Q: What does r²SCAN give for the (001) surface plane of IrCaGe3 (#107) (top layer Ca, then Ge)?
A: The work function is 2.71 eV.

Task: estimate the r²SCAN result for the (101) surface plane of K2NiF4-type CoSr2O4 (top layer half a plane of O, then CoO).
Answer: work function 5.88 eV